{"compound": "H interstitial near the amorphous Al2O3/bixbyite In2O3(001) interface", "system": "site 2.1 Å deep in the bixbyite In2O3 from interface 1, bound to 1 O (charge +1) or to 1 In (charge -1)", "method": "HSE", "remark": "one site in one model; a metastable level; not converged with the cell's size; this method missed its lab check; includes rebonding", "vertical level above valence band of bixbyite In2O3 (charge 0 to -1) [eV]": 3.32, "reorganisation energy released in charge state -1 after vertical charge transition from 0 [eV]": 1.13, "vertical level above valence band of bixbyite In2O3 (charge -1 to 0) [eV]": 0.94, "reorganisation energy released in charge state 0 after vertical charge transition from -1 [eV]": 1.25, "1D configuration coordinate offset ΔQ, charge states 0/-1 [amu^½ Å]": 7.5}
{"compound": "cubic yttrium oxide", "system": "point defect Ni_Y, charge 0, spin 1/2, on the Y site with 6 O at a mean 2.28 Å, about Ci symmetry, nucleus: O with 1 Ni at 2.00 Å and 3 Y at 2.34 to 2.35 Å, 2.0 Å from the atom with the most spin, mean of 2 alike", "method": "HSE", "¹⁷O A_iso [MHz]": -3.37, "anisotropic ¹⁷O hyperfine coupling constant b (A∥ = a + 2b) [MHz]": 8.61, "electric quadrupole interaction constant eQV_zz/h of O-17 [MHz]": -6.11, "η_EFG": 0.20, "N↑ − N↓ in the atom's Voronoi cell [electrons]": -0.064, "l = 1 component of the spin population in the atom's PAW sphere [electrons]": -0.055}
{"compound": "amorphous In-Ga-Zn oxide (In:Ga:Zn = 3:2:1)", "system": "In atom (bonded to 6 O; 3.70 Å from the defect) at an O vacancy (charge +2; the missing O was bonded to 1 In, 2 Ga and 1 Zn; nearest metals Zn at 2.4 Å, Ga at 2.5 Å, In at 2.8 Å, Ga at 2.9 Å and Ga at 3.5 Å)", "method": "r²SCAN", "remark": "such values missed their lab check, which had only other elements; a learned potential made the glass", "QCC C_Q for In-115 [MHz]": -65, "quadrupolar asymmetry": 0.88}
{"compound": "surface obtained by adsorbing 5.0 HBr per nm² on bare a-HfO2", "system": "removal of one surface atom as H2O(g), 1.20 nm² slab cell", "method": "rev-vdW-DF2//r2SCAN+rVV10", "remark": "not checked against measurements; a rebuilt layer, which a real surface needn't reach; an upper bound; one patch of a glass that a learned potential made", "lowest-energy removal cost among the sites examined, any ligands taken off the surface [eV]": 1.36}
{"compound": "bare wurtzite ZnO(10-10)", "system": "ordered monolayer of the carboxylic acid C7HF5O2 (R-COOH → RCOO* + H*, R = pentafluorophenyl, H* on a surface anion), 3.98 molecules/nm², 2 per cell", "method": "rev-vdW-DF2", "average number of bonds to the surface [per molecule]": 1.5, "average O–Zn bond length (molecule–surface) [angstrom]": 1.97}
{"compound": "bare α-Al2O3 (0001) substrate", "system": "C atom (bonded to N and 3 C) of intact adsorbed Ta(NtBu)(NEt2)3, surface coverage 0.73 nm⁻²", "method": "PBEsol ΔSCF on r2SCAN+rVV10 geometries", "remark": "its lab check passed, but had no case like this; partly dissociated, with a bond stretched by over 18%", "C 1s binding energy (referenced to the vacuum level of the adsorbate-free surface, calibrated to one measured line) [eV]": 291.60}
{"compound": "amorphous In-Ga oxide (In:Ga = 1:2)", "system": "Ga atom (bonded to 4 O; 2.87 Å from the defect) at interstitial H (charge -1; as a hydroxyl; nearest metals Ga at 2.4 Å, Ga at 2.6 Å, In at 2.7 Å, Ga at 2.9 Å and In at 2.9 Å)", "method": "LAK on r2SCAN geometries", "remark": "such values missed their lab check; a learned potential made the glass; metals trap two of the electrons, and in HSE06 such forms are almost never as stable as charge +1; includes a lasting rearrangement of the glass; the sign means little, as η is near 1", "C_Q(⁷¹Ga) [MHz]": -11.9}
{"compound": "(10-10) slab in vacuum with 6 cation layers cleaved from bulk wurtzite AlN (space group P6_3mc)", "system": "p(3×2), clean surfaces, 1 La on Al sites per 92 Å², dopants one cation layer below the surface", "method": "r2SCAN+rVV10", "remark": "not checked against measurements", "average bond-vector change from doping in cation layer 1, counting from the doped side [angstrom]": 0.23, "average bond-vector change from doping in cation layer 2, counting from the doped side [angstrom]": 0.12, "average bond-vector change from doping in cation layer 3, counting from the doped side [angstrom]": 0.03, "average bond-vector change from doping in cation layer 4, counting from the doped side [angstrom]": 0.01, "average bond-vector change from doping in cation layer 5, counting from the doped side [angstrom]": 0.00, "average bond-vector change from doping in cation layer 6, counting from the doped side [angstrom]": 0.00}
{"compound": "interstitial Zr inside the layer in free-standing monolayer ZrNCl (β)", "method": "HSE", "remark": "a charge is only barely stable; such values missed their lab check", "double donor level (+2/+1) above E_v [eV]": 1.84, "double donor level (+2/+1) below E_c [eV]": 1.05, "(+2/+1) charge transition level relative to the vacuum level [eV]": -5.59}
{"compound": "wurtzite AlN", "space_group": "P63mc", "system": "Be on Al's site next to S on N's site, charge +1, Cs symmetry, local vibrational mode: the only one", "method": "HSE06 at r2SCAN's lattice", "remark": "may lie within the host's longitudinal optical band", "mode frequency (harmonic) [1/cm]": 966}
{"compound": "second intermediate in the aqueous cleavage of the Si-O bond of Si(NH2)2(OH)-OSiH3 (a cluster model of silicon oxynitride) by H2F3⁻", "system": "3 further explicit waters, etchant at 1 mol/L, associative path; at this point: adduct", "method": "B3LYP-D4/C-PCM", "Si–O_LG distance (LG: leaving group) [angstrom]": 1.645, "Si–F bond distance (new bond) [angstrom]": 1.644, "angle between the newly formed bond and the leaving-group bond [deg]": 115}
{"compound": "Ni(CH2CHCH2)2* → Ni(CH2CHCH2)* + CH2CHCH2* on Si-terminated NiSi2(111) with 5.2 CH2CHCH2 nm⁻² preadsorbed", "system": "slab cell with a surface area of 1.15 nm²", "method": "harmonic transition-state theory on r2SCAN+rVV10//rev-vdW-DF2", "remark": "the same calculation in rev-vdW-DF2 missed its lab check on clean surfaces' barriers; the surface itself rearranges; it may split as it lands; the layer has a lower arrangement that the search missed; the layer rearranges into a higher form than its reference, and a lower one may exist; the search may have missed a lower arrangement of the layer; may be too fast, as any rise to the separated fragments isn't counted", "log10(k_f/s⁻¹) at 200 °C": 3.2, "log10(k_f/s⁻¹) at 300 °C": 4.4, "log10(k_f/s⁻¹) at 400 °C": 5.2}
{"compound": "gas-phase reaction VCl3(NMe2) → VCl3 + NMe2", "method": "a collision-limit estimate on PBE0-D3(BJ)", "remark": "not checked against measurements", "log10 of an upper bound on the high-pressure rate constant in s⁻¹ at 400 °C": -0.4}
{"compound": "SiH2I2(ads) → SiHI2(ads) + H(ads) on Si-terminated tetragonal MoSi2(112), C6H6-precovered at 1.8 nm⁻²", "system": "slab cell with a surface area of 1.65 nm²", "method": "optB88-vdW//rev-vdW-DF2", "remark": "the same calculation in rev-vdW-DF2 missed its lab check on clean surfaces' barriers", "activation barrier relative to the adsorbed reactant [eV]": 0.37, "E_TS − E(gas-phase reactant) [eV]": -0.48}
{"compound": "interstitial H in amorphous In-Si-Zn oxide (In:Si:Zn = 3:1:2)", "system": "145-atom sample no. 3", "method": "r2SCAN + transition-state theory", "remark": "a learned potential made the glass; the activation energy is too high, to judge by measurements on In-Ga-Zn oxides", "activation energy E_a for diffusion of the defect with charge +1 between 100 and 400 °C [eV]": 1.20, "log10 D_0 (cm²/s), q = +1, 100–400 °C": -1.6}
{"compound": "the aqueous cleavage of the Si-Si bond of Si(SiH3)F2-SiH3 (a cluster model of silicon) by F⁻", "system": "4 further explicit waters, etchant at 1 mol/L, associative path", "method": "r2SCAN-D4/SMD//B3LYP-D4", "remark": "this method missed its lab check; the change with temperature is unreliable", "per-bond log10 TST rate (rate in s⁻¹) for 1 M etchant at T = 80 °C": 4.1}